At the r²SCAN+rVV10 level, the rutile-type IrO$_{2}$(110)/half-Heusler YPtSb(110) interface shows a shortest distance across of 2.14 Å and an interface dipole of 2.50 eV.
According to r²SCAN+rVV10 with HSE06 band edges, R-3m RbDyO2(10-14) on Pnma SrY2O4(101), fit 2 (remark: 4f levels left out) has a valence offset (film less substrate) of 0.285 eV and a conduction offset (film less substrate) of 0.0209 eV.
At the r²SCAN+rVV10 level, the rhombohedral CaCO$_{3}$(10$\bar{1}$4)/rhombohedral KNdS$_{2}$(10$\bar{1}$1) interface shows a work of separation of 0.568 J/m², a shortest distance across of 2.51 Å and an interface dipole of 0.0606 eV.
According to r²SCAN+rVV10, the orthorhombic CuSe$_{2}$(010)/orthorhombic Rb$_{2}$ZnCl$_{4}$(010) interface has a shortest distance across of 2.51 Å and an interface dipole of 0.199 eV.
According to r²SCAN+rVV10, Fe(110) deposited on baddeleyite-structured ZrO$_{2}$(111) (remark: this method failed a lab check: a work of adhesion's change between two substrates) has a work of separation of 1.71 J/m², a work of adhesion (at most twice the metal's surface energy) of 1.71 J/m² and a contact angle of 113 degrees. As measured, Fe on ZrO2 has a work of adhesion of 1.37 J/m² (liquid metal, in Ar + H2, sessile drop contact angle).
According to r²SCAN+rVV10, Ag(001) deposited on BeAl$_{2}$O$_{4}$(101) has a spacing of 1.52 Å.
According to r²SCAN+rVV10, the cubic NbN(100)/cubic Rb$_{2}$Te(111) interface, coincidence cell 2 (remark: this method failed a lab check: work of separation) has a work of separation of 0.340 J/m².
According to HSE06 + SOC, ZnO/Mg$_{x}$Zn$_{1-x}$O (x = 0.25), strained to ZnO (0001) (remark: this method failed a lab check: barrier for holes) has a hole barrier from the first layer into the second of 0.230 eV.